Simulation summary

Au3TaSe4 in P-43m, no. 215 / rSCAN (remark: doubtful: it includes the strain energy of another functional's geometry) / E_f: -0.36 eV atom⁻¹
CsNiC2N2Cl in I4/mmm, no. 139, Cu incorporated on the Ni sublattice (CuNi) (next to 4 C), site fraction 1/4 / DFT (r2SCAN) (remark: doubtful) / theoretical largest energy gap near the Fermi level: 1.309 eV / theoretical highest occupied to lowest unoccupied eigenvalue gap: 1.309 eV